crystal; symmetry; system; functional; remark; result
ringwoodite (magnesium orthosilicate); -; Ir_Si, 1/4 substitution; DFT-HSE06; -; "calculated HOMO-LUMO gap 1.879 eV; total spin moment ms of the cell 1 μB; largest local magnetic moment (spin contribution) 0.514 μB"
CrV; Imma; -; DFT-r2SCAN; -; "lattice constant a 2.893 Å; length of lattice vector b 4.022 Å; c-axis lattice parameter 8.359 Å; crystal density 7.030 g/cm³; mean nearest-neighbor separation 2.467 Å; smallest interatomic separation 2.455 Å"
(100)-oriented AgAl surface; C2/m; 4.1 Å thick; EAM (force field); -; surface energy γ 1.04 J m⁻²
BaO6SnSrTi; F-43m; -; AM05+U; -; calculated band gap 3.07 eV
langasite-type Mn3O14P2Pb3Te; -; v_Pb^{×}, supercell size: 46 atoms; DFT-PBEsol; not the ground state; "total spin moment ms of the cell 28 μB; largest local magnetic moment (spin contribution) 4.062 μB"
Mg5O6Zn; P-4m2; -; DFT-HSE06; -; volume 14.5 A^3/atom
(001)-oriented TeTi2 surface; I4/mmm; 13.1 Å thick; DFT-r2SCAN; -; electron work function 3.99 eV
Ca4H12Rh3; Im-3m; F_H (1-fold site), 1/24 substitution; rMS-RPBEl; doubtful: it includes the strain energy of another functional's geometry; energy of substitution -3.21 eV
Ir2Ni8Zn; C2/m; -; SevenNet-0 (machine-learned potential); -; "Voigt–Reuss–Hill shear modulus 61.86 GPa; E_Hill 170.3 GPa; Poisson's ratio νH in the Hill approximation 0.377; speed of sound (longitudinal, polycrystalline) 5.144 km/s; transverse elastic wave velocity in the polycrystal 2.288 km/s; θD from elastic constants 338.1 K"
Ba3Zr2PbO9; P-3m1; Sc substituting for Zr, 1 in 6; r2SCAN+rVV10; -; "total spin moment ms of the cell 1 μB; largest local magnetic moment (spin contribution) 0.077 μB"
(110)-oriented Ru5Si4Ti surface; P4/mmm; 8.3 Å thick; DFT-HSE06; doubtful: it includes the strain energy of another functional's geometry; surface energy γ 2.02 J m⁻²
rubidium ozonide (RbO3); P2_1/c; (001) slab, 7.4 Å thick; DFT-HSE06; -; calculated band gap 1.35 eV